Calculated properties

| crystal | symmetry | system | theory | remark | result |
|---|---|---|---|---|---|
| LuBi2O4Br | No. 123 | - | DFT-r2SCAN | - | hole Frohlich coupling 2.78; hole polaron binding 128 meV; hole polaron mass 2.0 m_e |
| Cu2HgIn2S5 | No. 8 | substitutional Li impurity at the Hg site (Li_Hg) | DFT-HSE06 | - | transition level above valence band (0/-1) 0.03 eV; transition level below conduction band (0/-1) 0.72 eV |
| La2IrPd3As4 | P-4m2 | - | DFT-r2SCAN | - | quadrupole coupling size (Ir) 269 MHz; highest NQR line (Ir) 135 MHz |
| Sr2GeSe2S2 | Ama2 | - | r2SCAN+rVV10 | - | rms displacement along one axis at 298 K (Sr) 0.119 Å; rms displacement along one axis at 298 K (Ge) 0.095 Å; rms displacement along one axis at 298 K (Se) 0.112 Å; rms displacement along one axis at 298 K (S) 0.106 Å |
| Ba6PdPtAu | P-31c | - | DFT-r2SCAN | - | field gradient Vzz (Pt) -1.26 ×10²¹ V/m²; field gradient's asymmetry (Pt) 0.00; field gradient Vzz (Au) -1.29 ×10²¹ V/m²; field gradient's asymmetry (Au) 0.00 |
| Sr2CuAu2 | No. 71 | Au-197 Moessbauer spectrometry | DFT-r2SCAN | - | quadrupole splitting (Au) 2.78 mm/s; field gradient Vzz (Au) 26.1 ×10²¹ V/m²; field gradient's asymmetry (Au) 0.15 |
| Zr2RhAu | Amm2 | - | DFT-r2SCAN | - | field gradient Vzz (Au) 32.0 ×10²¹ V/m²; field gradient's asymmetry (Au) 0.05; quadrupole coupling size (Au) 424 MHz; highest NQR line (Au) 212 MHz |
| Ba4RhPt | No. 15 | - | r2SCAN+rVV10 | - | energy above hull 30 meV/atom; cohesive energy 3.87 eV/atom; states at Fermi level 0.48 per eV per atom; unenhanced Sommerfeld coefficient 6.78 mJ/(mol K²); density 5.63 g/cm³ |
| AgCuZnSnTe4 | I-4 | Tb atom occupying an Ag lattice site | DFT-HSE06 | further charges may be stable; 4f levels left out | transition level above valence band (+2/0) 0.25 eV; transition level below conduction band (+2/0) 0.19 eV |
| KMgSbTe3 | No. 11 | - | r2SCAN+rVV10 shifted to the HSE06 gap | - | direct absorption at 589 nm 15 per μm |
| Sr6CaHf(BO3)6 | No. 148 | substitutional Al impurity at the Hf site (Al_Hf), defect formation energy minimized over growth conditions | r2SCAN with HSE06 band edges | further charges may be stable | formation energy with Fermi level in mid gap -1.18 eV |
| Mg4IrCu | No. 97 | - | DFT-r2SCAN | - | field gradient Vzz (Ir) -22.1 ×10²¹ V/m²; field gradient's asymmetry (Ir) 0.00 |
| ZnSnF6 | R-3 | Sn on Zn's site, in the growth that favours it most | r2SCAN with HSE06 band edges | further charges may be stable | formation energy with Fermi level in mid gap -1.40 eV |
| TmRe2 | P63/mmc | - | DFT-r2SCAN | - | width of hyperbolic range 0.00 eV |
| α-TeO2 | P41212 | Ho on Te's site, in the growth that favours it most | r2SCAN with HSE06 band edges | - | formation energy with Fermi level at valence band top (charge +2) 0.20 eV |
| ilmenite-type ZnSnO3 | R-3 | Sb on Sn's site, in the growth that favours it most | r2SCAN with HSE06 band edges | - | formation energy with Fermi level at valence band top (charge 0) 0.29 eV |
| La2IrSn4 | No. 38 | Ir-193 Moessbauer spectrometry | DFT-r2SCAN | - | quadrupole splitting (Ir) -0.70 mm/s; field gradient Vzz (Ir) -4.32 ×10²¹ V/m²; field gradient's asymmetry (Ir) 0.52 |
| ScAuZn3 | No. 44 | - | DFT-r2SCAN | - | field gradient Vzz (Au) 5.25 ×10²¹ V/m²; field gradient's asymmetry (Au) 0.87 |
| BaIr2Si2 | No. 139 | Ir-193 Moessbauer spectrometry | DFT-r2SCAN | - | quadrupole splitting (Ir) 1.69 mm/s; field gradient Vzz (Ir) 11.0 ×10²¹ V/m²; field gradient's asymmetry (Ir) 0.00 |
| SrBiTeO6 | No. 163 | - | DFT-HSE06 | - | sizes of the largest moments within atomic spheres (Bi) 0.14 μB; sizes of the largest moments within atomic spheres (O) 0.12 μB |
| La2RhIr | No. 11 | - | DFT-r2SCAN | - | field gradient Vzz (Ir) 18.8 ×10²¹ V/m²; field gradient's asymmetry (Ir) 0.58; quadrupole coupling size (Ir) 371 MHz; highest NQR line (Ir) 196 MHz |
| Zn4InGaO7 | No. 194 | n-type conduction | HSE06 + SOC | - | highest power factor over relaxation time (300 K) 2.0 ×10¹⁰ W/(m K² s); highest power factor over relaxation time (600 K) 5.6 ×10¹⁰ W/(m K² s); highest power factor over relaxation time (900 K) 9.8 ×10¹⁰ W/(m K² s) |
| film of Ni2In on GaN (0001) | - | - | DFT-r2SCAN | - | interface energy 1.35 J/m² |
| La2S3 | No. 62 | - | r2SCAN + SOC | The undoped crystal's own electrons and holes change the coefficient by 10 μV/K or more up to 10¹⁸ per cm³ at 900 K, and the second set's often at heavier doping and lower temperature too. Those values hang on the gap, and on giving electrons and holes the same relaxation time. r2SCAN usually makes a gap too narrow. HSE06 gives these bands a gap of 1.68 eV | undoped Seebeck coefficient (600 K) -580 μV/K |